{"formula": "CaAcTl2", "sg": "Fm-3m", "xc": "r²SCAN", "magnetic moment [μ_B/atom]": 0.00}
{"formula": "Bi3InO6", "sg": "R-3", "xc": "HSE06", "magnetic moment [μ_B/atom]": 0.00}
{"formula": "OsTi3Zr2", "sg": "R-3m", "xc": "r²SCAN", "magnetic moment [μ_B/atom]": 0.00}
{"formula": "Ni15Sb4Zr", "sg": "P2/c", "xc": "r²SCAN", "magnetic moment [μ_B/atom]": 0.00}